Simulation summary

Crystal; Symmetry; Functional; E_f [eV/atom]; experimental value
CaB₂O₄; I4/m, tetragonal; GGA-PBEsol; -2.67; CaB2O4 (Pbcn): formation enthalpy = -2027.1 kJ/mol (298 K)